First-principles data

PBE0 predicts that NiPS3 (nickel phosphorus trisulfide) (C2/m) has a total magnetic moment per atom of 0.0 μB/atom. rVV10 gives AuTlCl4 (C2/m) (remark: doubtful: it includes the strain energy of another functional's geometry) an enthalpy of formation of -0.5 eV atom⁻¹. HSE06@PBE predicts that ordered Sn1.5Ge0.5SiN4 (C2) (ε_[010] = +0.8%, uniaxial) has a calculated band gap Eg of 2.1 eV. HSE06+SOC gives a two-dimensional (2D) nanosheet of GeSSe (remark: doubtful) an EA of 5.8 eV.